- GaAs0.6875Sb0.3125/In0.625Al0.3125Ga0.0625As on In0.875Al0.125P(001): HSE06+SOC CBO (In$_{0.625}$Al$_{0.3125}$Ga$_{0.0625}$As − GaAs$_{0.6875}$Sb$_{0.3125}$) -0.107 eV, VBO (GaAs$_{0.6875}$Sb$_{0.3125}$ − In$_{0.625}$Al$_{0.3125}$Ga$_{0.0625}$As) 0.415 eV, computed band gap of GaAs$_{0.6875}$Sb$_{0.3125}$ 0.739 eV, computed band gap of In$_{0.625}$Al$_{0.3125}$Ga$_{0.0625}$As 1.047 eV